RPBE gives an isolated Rh adatom at an Mn-alloyed B-type step edge on Rh(111) (Mn in alternate edge sites) (remark: the same calculation in r2SCAN+rVV10 missed its lab check on barriers; the adatom is metastable, as it's lower once it enters or rearranges the surface; the added element's arrangement is assumed) an activation energy for adatom hopping on the upper terrace of 0.189 eV, an edge-diffusion activation barrier at the lower step edge (hop mechanism) of 0.480 eV, an interlayer hopping barrier E_a, upper step edge → lower terrace of 0.786 eV, an Ehrlich-Schwoebel (ES) barrier, hopping mechanism, as descent saddle minus terrace saddle of 0.446 eV, an E_a for step descent by exchange (initial state at the upper step edge) of 0.064 eV and a saddle-point energy for step descent by exchange relative to the terrace-diffusion saddle point of -0.276 eV. HSE06 on r2SCAN+rVV10 geometries gives yttrium–cerium co-doped tetragonal HfO₂ (P42/nmc), on 12.5% and 6.25% of cation sites respectively, with 3.12% of O sites vacant as compensation (fully relaxed Hf₂₆Y₄Ce₂O₆₂ supercell, one special quasi-random structure) (remark: not checked against measurements; the polar phase is strongly distorted; the tetragonal cell is distorted, and is tetragonal only on average) a ΔE_HOMO relative to the polar Pca2_1 phase, aligned at the anions of -0.03 eV and a conduction band minimum relative to that of the polar Pca21 phase (aligned at the anions) of 0.07 eV.